Within PBEsol on HSE06 geometries, the Zn_Ga-C_O complex in monoclinic Ga₂O₃ (charge 0, spin 1/2, on the Ga site with 4 O at a mean 1.84 Å and the O site with 3 Ga at a mean 1.87 Å, about C1 symmetry, nucleus: O with 1 Zn at 1.95 Å and 3 Ga at 1.97 to 2.02 Å, 2.92 Å from the atom with the most spin) is found to have an isotropic ¹⁷O HFCC of -12.7 MHz, a ¹⁷O dipolar hyperfine coupling T (A∥ = a_iso + 2T) of -6.78 MHz, a ¹⁷O NQCC of -0.50 MHz and a local spin population from Voronoi analysis of 0.041 electrons.

Within rev-vdW-DF2, Al(dmap)I adsorbed on Al/Cu-terminated θ-CuAl2(101) (dmap: 1-dimethylamino-2-propoxide) is found to have a net QTAIM charge on the adsorbate of 0.23 e, a ΔΦ_ads at an area of 1.41 nm² per adsorbate of -1.20 eV and a highest unscaled harmonic adsorbate frequency ω_max of 3049 cm^-1.